DFT results

When orthorhombic Nb$_{4}$CN$_{3}$ (Pmm2) is calculated with DFT (PBEsol), the lowest optical phonon at the zone centre (negative if imaginary) is 210.9 cm⁻¹, the electron-phonon coupling constant λ is 0.211 and the electrons' mean free path at 300 K is 8.813 nm.